First-principles data

Hf6IrSb2 [P-62m], (21-30) surface by r2SCAN meta-GGA => surface energy 1.8 J m-2
Fm-3m LiF(100) on P4/nmm LaCuOSe(100), fit 2 by r²SCAN+rVV10 with HSE06 band edges => VBO (LiF relative to LaCuOSe) -5.21 eV, CBO (LiF relative to LaCuOSe) 4.01 eV
fcc Pt(110) on a trirutile Bi₂MgO₆(110) substrate by r²SCAN+rVV10 => d_min (film–substrate) 1.95 angstrom, interface dipole barrier -1.40 eV
tetragonal CaO₂(001)/trirutile MgSb₂O₆(001), fit 2 by r²SCAN+rVV10 with HSE06 band edges => VBO (CaO₂ relative to MgSb₂O₆) 0.244 eV, CBO (CaO₂ relative to MgSb₂O₆) 2.08 eV